orthorhombic SrLaAuS₃ [Cmcm] by DFT-r2SCAN → mean electron effective mass 0.33 m_e